compound & symmetry & system & theory & remark & result & measured \\
\hline
FeSeO4 & Pmn21 & - & HSE12 & not the ground state & atomic volume 12.3 Å^3/atom & - \\
MgCd4Se5 & - & (010) film, about 9 Å thick ({110} on the underlying cubic axes), with Te for the outermost Se & r2SCAN & - & calculated E_g (direct) 1.797 eV & - \\
monoclinic WO3 & P21/c & - & vdW-DF2 & doubtful: it includes the strain energy of another functional's geometry & E_form -2.47 eV/atom & formation enthalpy -201.45 kcal/mol (298 K, yellow form) \\
SnCsSbBr6 & P312 & - & r2SCAN & - & G_Hill 2.11 GPa; VRH-averaged elastic modulus E 5.92 GPa; C11 17.13 GPa; C12 13.79 GPa; C13 8.31 GPa & - \\
Sc2Br2Cl & C2/m & point defect Li(i)⁰, 30-atom cell & r2SCAN+rVV10 & doubtful & net spin magnetization integrated over the cell 0.382 μB; maximum spin magnetic moment on a single atom 0.101 μB & - \\
Mn5NiS8 & I-4m2 & Co substituting for Mn (6-fold site), 1 in 10 & SevenNet-l3i5 (machine-learned potential) & - & substitution energy E_sub 0.37 eV & - \\
Sn8NbTa3 & P422 & - & r2SCAN & - & mean density of states in a window of roughly ±0.4 eV centred on E_F 0.520 states/eV per atom; enthalpy of mixing ΔH_mix from the I4/mcm end members TaSn2 and NbSn2 -0.913 meV/atom & - \\
CrB-type ScSi & Cmcm & Be substituting for Si, 3.12% Be & r2SCAN & - & a 3.992 Å; unit-cell edge length b 9.890 Å; c lattice constant 3.661 Å; average distance from the impurity site to the 2 nearest atoms 2.258 Å; ΔV_atom/V_atom -0.107 % & - \\
Nb2Ca2O7 & Fd-3m & point defect Mo(Nb), 1 in 8 & r2SCAN & doubtful & maximum spin magnetic moment on a single atom 0.579 μB & - \\
Fe2La3N3P2 & I4/mmm & - & PET-OMat-S (machine-learned potential) & without LO-TO splitting & highest Γ-point phonon frequency 710 cm^-1 & - \\
Ti6O7 & C2/m & point defect N(O) (site 3 of 4), 1 in 14 & SCAN+rVV10 & - & mean density of states in a window of roughly ±0.4 eV centred on E_F 0.401 states/eV per atom & - \\
(001)-oriented In2CuAu8 surface & Immm & 5.9 Å film & r2SCAN & - & γ_surf 0.82 J/m^2 & - \\
(001)-oriented InIrO4 surface & P2/c & 7.9 Å film & PBEsol & - & mean density of states in a window of roughly ±0.2 eV centred on E_F 0.699 states/eV per atom & - \\
CoInF6 & R-3 & - & PBEsol+DMFT & - & long-time d-shell moment in the paramagnet (maximum over sites) 3.815 μB; highest instantaneous on-site magnetic moment of the d electrons 3.836 μB & - \\
(001)-oriented AuSr2 surface & Pnnm & 9.0 Å film & PBEsol & - & work function 2.74 eV & - \\
CsBe2I5 & C2 & S substituting for I (site 1 of 3), 1 in 20 & r2SCAN & - & substitution energy E_sub 1.34 eV & - \\